Within r2SCAN+D3(BJ), a sheet of PdNb2Te6 (space group C2/m) (1 layer) is found to have a cleavage energy E_cl of 0.44 J m⁻².
ZrHf2N (100) (space group Cmmm) (d_slab = 4.8 Å) was studied in hybrid DFT (HSE06), where its work function Φ equals 4.05 eV.